Within r²SCAN+rVV10, AlMe3 adsorbed on α-cristobalite SiO2(101) with 4.9 F per nm² (molecular adsorption, coverage 0.61 nm⁻²) (remark: not checked against measurements; counts from the monomer, though the vapour can be largely dimers) is found to have an E$_{ad}$ (negative values indicate attraction to the surface) of -0.53 eV.
Within HSE06-D3(BJ)//r²SCAN+rVV10 with a ωB97M-V cluster correction, the etch step (*Si)2(*SiBr)SiBr + HF(g) → (*Si)2(*SiBr)SiF + HBr(g) (HF replacing Br) on bromine-passivated Si(100)-2×1 surface with one bromine atom on each dimer atom (1.18 nm² surface cell) (remark: r2SCAN+rVV10 missed its lab check on barriers) is found to have an energy barrier from the adsorbed reactants to the transition state of 1.29 eV, a barrier height relative to the separated reactants of 1.15 eV, a backward barrier from the surface-bound products of 1.43 eV and an overall E$_{a}$ (max. rise from any state to a later one, incl. desorption) of 1.29 eV.
Within DFT-r2SCAN, an O atom (bonded to 3 In and 1 Zn; 3.21 Å from the defect) at an O vacancy holding two H (charge +2; as one H on metal and a hydroxyl; the missing O was bonded to 2 In and 1 Ga; nearest metals Ga at 1.8 Å, In at 2.3 Å, In at 2.4 Å, Ga at 3.2 Å and In at 3.4 Å) in a-InGaZnO$_{4}$ (low density, 5.24 g/cc) (remark: not checked against measurements; a learned potential made the glass; without the cell's charged background, about 0.2 eV higher per unit of positive charge; with the core hole its sign may differ) is found to have an O 1s BE shift (initial state only) vs. mean O BE of the defect-free film of 0.72 eV and an initial-state O 1s core-level shift (CLS) from the same atom's binding energy in the pristine structure of 0.26 eV.
Within RPBE//rev-vdW-DF2, the reaction MoO(NH3)Cl3* → MoO(NH2)Cl3* + H* on Mo/N-terminated β-Mo2N(001) is found to have a barrier height from the adsorbed reactant to the transition state of 1.44 eV.
Interstitial nitrogen (N$_\text{i}$) in zinc-blende GeSi (ordered structure, -1 charge state, defect concentration 1×10²⁰ cm⁻³, electron-phonon scattering neglected) was studied in HSE06 (partly with r²SCAN force constants) + T-matrix and Boltzmann transport (remark: the same calculation in r2SCAN missed its lab check on dopants that give free carriers; from a small supercell, whose images affect the defect strongly; the real, disordered material conducts heat much less well), where its reduction in lattice thermal conductivity at 300 K equals 62 % and its 300 K thermal resistivity rise due to defects equals 12 m K/kW.
Within DFT-r2SCAN, the Sn atom at the [1$\bar{1}$00]-axis symmetric tilt grain boundary on the (11$\bar{2}$2) plane of hcp Ru (most favorable segregation site, 1 solute per 0.95 nm²) is found to have a r$_{min}$(Sn–Ru) measured from the solute of 2.68 angstrom, a Q$_{Bader}$(Sn solute) of 0.61 e and a Voronoi cell volume of the Sn solute of 15.3 Å^3.
the gas-phase reaction Hf(tBu)Cl3 → HfHCl3 + Me2C=CH2 was studied in ωB97M-V//PBE0-D3(BJ) (remark: not checked against measurements), where its enthalpy of reaction at 298 K equals 111.3 kJ/mol, its reaction Gibbs energy, Δ$_{r}$G, at T = 298 K and p = 1 bar equals 61 kJ/mol, its reaction Gibbs energy, Δ$_{r}$G, at T = 500 K and p = 1 bar equals 24 kJ/mol and its reaction Gibbs energy, Δ$_{r}$G, at T = 700 K and p = 1 bar equals -12 kJ/mol.
A substitutional lanthanum impurity at the lithium site (La$_\text{Li}$) in LiNbO3-type LiTaO$_{3}$ was studied in DFT-HSE06 (remark: this charge state isn't settled), where its closest lanthanum–oxygen distance, charge state +2 equals 2.25 angstrom and its off-centre displacement of the La atom at charge +2 equals 0.51 angstrom.
Within transition-state theory on optB88-vdW//r²SCAN+rVV10, the reaction Hf(NMe2)4 → C8H23HfN4* + H* (by C-H scission; Hf(NMe2)4 = tetrakis(dimethylamido)hafnium) at a full inhibitor layer of butanethiol (bound by BuSH → C4H9S* + ½ H2; 5.6 per nm²) on Cu(110) (clean surface) (at a gas pressure of 10 Pa, in a 1.08 nm² simulation cell) (remark: not checked against measurements; a surface atom is drawn up, over an unknown barrier; from a constrained structure, not a true saddle; the inhibitors move aside, over an unknown barrier; with estimated vibrations) is found to have a log k (base 10, k in s⁻¹) for the surface reaction from the adsorbed state at 250 °C of -24.5.
A Si dangling bond (backed by two Si and one Ge, a model of the Pb1 centre) near the interface of SiO2 on Si0.75Ge0.25(001) strained to Si (1.0 Å into the Si0.75Ge0.25 from interface 1, total charge +1, reaction: Si-H + H in a bond of the channel → bare Si + H2) was studied in HISS (remark: one path at one site in one model; the H2 is bound to the site; the same calculation in HSE06 missed its lab check), where its activation energy of the reverse reaction equals 0.56 eV.
Within rev-vdW-DF2, the reaction CH2C(O)CHCC* → CH2CCHCC* + O* on Sc/Si-terminated ScSi(010) (axes c < a < b) is found to have a carbon-oxygen distance in the activated complex (bond being broken) of 1.80 angstrom, a rigid-slab imaginary frequency at the first-order saddle point, given as a positive number of 417 cm-1, a q$_{ads}$(TS), net Bader charge of -4.02 e and a zero-point vibrational energy correction to the forward reaction barrier of -0.10 eV.
Within DFT-r2SCAN, Si3Ge (P-4m2) with P on 3.12% of the Ge sites (3.8×10²⁰ cm⁻³) (ordered alloy, periodic array of neutral dopants, at the undoped r2SCAN lattice, no spin-orbit coupling) (remark: not checked against measurements) is found to have a Fermi energy measured from the bottom of the conduction band for rigid filling of the undoped host bands with as many electrons of 0.299 eV and a rigid-band density of states at the Fermi level of the undoped host at the same electron concentration of 3.1e+21 per eV per cm³.
The reaction H2 → H* + H* on wurtzite CoO(0001) with 5.7 bridging OH per nm² (a model of cobalt's native oxide) (1.40 nm² cell) was studied in r²SCAN+rVV10, where its d$_{TS}$(H–O) of the bond formed in the reaction equals 1.72 angstrom, its d$_{TS}$(H–Co) of the bond formed in the reaction equals 1.80 angstrom, its H-H distance at the transition state, for a bond that the reaction breaks equals 0.82 angstrom and its lower bound on the imaginary frequency of the transition state equals 48 cm-1.
the Ta(CH$_{3}$)$_{3}$Cl* + AlH(CH$_{3}$)$_{2}$Cl* → Ta(CH$_{3}$)$_{4}$Cl* + AlH(CH$_{3}$)Cl* step on the (110) surface of Al$_{3}$Ta with Al termination was studied in RPBE//rev-vdW-DF2 (remark: close to its periodic image, so may depend on the cell's size), where its reaction barrier referenced to the separately adsorbed reactants equals 2.38 eV.
Within ωB97M-V//ωB97X-D3(BJ), the gas-phase ion-pair formation e⁻ + MoO2Cl(NEt2) → MoO2(NEt2)⁺ + Cl⁻ + e⁻ (remark: not checked against measurements) is found to have a thermodynamic threshold (T = 0 K) of 8.62 eV.
Al randomly substituted for Sc in cubic Al1 Sc1 (Pm$\bar{3}$m, no. 221) (6.1 defects per 100 lattice sites, i.e. 12% of the Sc sublattice, static lattice, directionally averaged) was studied in PBEsol + Kubo-Greenwood (remark: not checked against measurements; many defects may have changed form on relaxing; a cell changed shape, which a film might not allow), where its residual (zero-temperature) resistivity equals 117 μΩ·cm and its concentration-normalised residual resistivity of the defects equals 19 μΩ cm per % of sites.
Within r²SCAN on r²SCAN+rVV10 geometries, a C atom (bonded to 2 O and C, and to N of the surface) of intact adsorbed tBuCOOH on bare TiN(100) (coverage 0.86 per nm²) (remark: at best metastable, as a reacted form is lower; the hole is probably overscreened in this small cell) is found to have a Bader charge of C with the core hole (hole charge included) of 0.21 e and a gain in QTAIM electron population of the adsorbate due to the core hole (exaggerates the charge transfer) of 0.95.
C at the coincidence interface of Rh(111) with two sheets of graphene (most stable site, one solute atom per 0.81 nm², matched at 13:16 surface cells, rotated by 13.9°, graphene strained by -1.6% and -1.6%) was studied in r²SCAN+rVV10 (remark: an idealized interface, with no sites tried inside the graphene), where its r$_{min}$(C–Rh) measured from the solute equals 1.86 angstrom, its Q$_{Bader}$(C solute) equals -0.43 e, its Hirshfeld magnetic moment of the carbon solute equals 0.00 μB and its Voronoi cell volume of the C solute equals 12.2 Å^3.
A hydrogen–vacancy defect pair (H$_\text{i}$–Vac$_\text{Ge}$) in diamond-cubic Ge (Fd$\bar{3}$m, no. 227) (spin state with total moment 1 μB for defect charge -2 and 0 μB for defect charge -3) was studied in HISS (remark: this method missed its lab check), where its (-3/-2) charge transition level above the VBM equals 0.81 eV and its (-3/-2) charge transition level below the CBM equals 0.25 eV.
AlN in the wurtzite structure with 25% Mg and 25% Hf cation substitution and with doped and dopant-free cation planes alternating along c (σ = 0, Al$_{24}$Mg$_{12}$Hf$_{12}$N$_{48}$ supercell, monodomain) was studied in DFT-HSE06 (remark: not checked against measurements), where its e33 piezoelectric coefficient equals 2.11 C m⁻², its e31 piezoelectric coefficient equals -0.55 C m⁻², its e15 piezoelectric coefficient equals -0.33 C m⁻² and its effective e$_{31}$ of a clamped film equals -1.86 C m⁻².
Within ωB97M-V//PBE0-D3(BJ), gaseous CoCp(CO)(PF3) is found to have a ground-state 2S+1 of 1.
polar orthorhombic (Pca21) ZrO2 with La on 6.25% of the cation sites and compensating vacancies on 1.56% of the O sites ((111) film at -2% biaxial strain, one quasi-random Zr30La2O63 cell) was studied in DFT (LDA) (remark: not checked against measurements), where its cell parameter a equals 5.192 angstrom, its lattice constant b equals 5.020 angstrom and its c equals 5.069 angstrom.
Within r²SCAN+rVV10, wurtzite AlN with Mg on 2.08% of the cation sites and O on 2.08% of the anion sites (stress-free, one quasi-random Al47MgN47O cell) is found to have a static dielectric constant in the c-plane, strain-clamped of 7.73 and an ε$_{∥}$(0) for E ∥ c at fixed strain of 9.17.
splitting of SiH(CH$_{3}$)$_{3}$* into co-products SiH(CH$_{3}$)$_{2}$* and CH$_{3}$* on the (110) face of molybdenum was studied in harmonic transition-state theory on r²SCAN+rVV10//rev-vdW-DF2 (remark: the same calculation in rev-vdW-DF2 missed its lab check on barriers; it probably has a faster way to split), where its 200 °C forward rate constant, log10(k/s⁻¹) equals 5.2, its 300 °C forward rate constant, log10(k/s⁻¹) equals 6.2, its 400 °C forward rate constant, log10(k/s⁻¹) equals 6.9, its log10 of the site-normalized backward rate constant in s⁻¹ at unit coverages, 300 °C equals -9.4 and its log₁₀ of the surface reaction probability per collision from the gas phase at 300 °C equals -4.8.
HCN* → CH* + N* on Rh(111) already carrying 2.0 × 10¹⁴ CN/cm² (surface cell area 1.01 nm²) was studied in r²SCAN+rVV10//rev-vdW-DF2 (remark: not checked against measurements; the slab's lower magnetic state isn't used), where its Δ$_{r}$E for separately adsorbed species equals -0.82 eV.
Within rev-vdW-DF2//r²SCAN+rVV10, rearranged F-containing amorphous HfO$_{2}$ after adsorption of 0.8 HF/nm² (1.20 nm² surface cell) (remark: one patch of a glass that a learned potential made) is found to have a vacuum potential energy step change from the unmodified surface, relative to the deep-slab potential of -0.23 eV.
orthorhombic Ba2 Bi4 Cd3 (Cmce, no. 64) (r2SCAN cell and atomic positions, with b > c > a) was studied in DFT-HSE06 (remark: without dispersion, so weakly bound layers or chains may lie too far apart), where its ballistic conductance per unit area across the (001) plane equals 0.125 ×10¹⁵ S/m², its ballistic conductance per unit area across the (100) plane equals 0.283 ×10¹⁵ S/m², its ballistic conductance per unit area across the (010) plane equals 0.0792 ×10¹⁵ S/m², its ballistic conductance per unit area across the (110) plane equals 0.265 ×10¹⁵ S/m², its ballistic conductance per unit area across the (101) plane equals 0.246 ×10¹⁵ S/m² and its ballistic conductance per unit area across the (011) plane equals 0.118 ×10¹⁵ S/m².
brookite TiO2 with 2 Al for Ti and 2 Sb for Ti in 8 formula units (lowest-energy config. found, stress = 0, SG P$\bar{1}$) was studied in HSE06 on r²SCAN+rVV10 geometries (remark: not checked against measurements; the brookite cell's phonons weren't tested), where its calculated energy band gap equals 4.2 eV.
Within DFT-r2SCAN, an O atom (bonded to 3 In; 3.70 Å from the defect) at an O vacancy (charge 0; the missing O was bonded to 1 In and 2 Ga; nearest metals Ga at 2.0 Å, In at 2.0 Å, Ga at 2.7 Å, Ga at 3.2 Å and In at 3.5 Å) in amorphous In-Ga oxide (In:Ga = 3:1) (remark: such values missed their lab check; a learned potential made the glass) is found to have a C_Q(¹⁷O) of 5.87 MHz and an electric field gradient asymmetry parameter of 0.42.
the aqueous reaction H2O + Ta(O)(OH)2(NHTa(O)(OH)2) → Ta(O)(OH)2(NH2) + Ta(O)(OH)3 (undissociated molecules at 1 mol/L in pure water, no explicit solvent) was studied in ωB97M-V/SMD//B3LYP-D4 (remark: checked against only a few measurements), where its ΔG$_{rxn}$ at 25 °C equals -43.1 kJ/mol and its electronic reaction energy equals -33.3 kJ/mol.
Within ωB97M-V//ωB97X-D3(BJ), gaseous Al(SiMe3)Cl2 (name: dichloro(trimethylsilyl)aluminium) is found to have a fraction of the vertically ionized orbital outside the occupied free-atom shells of 5 % and a hole-orbital RMS radius (vertical ionisation) of 2.2 angstrom.
a single Mo adatom on W(110) with Zr in a quarter of its top layer was studied in DFT-PBEsol (remark: the same calculation in r2SCAN+rVV10 missed its lab check on metal adatoms; the added element's arrangement is assumed), where its E$_{ads}$ (vs. isolated atom, negative = bound) equals -6.219 eV.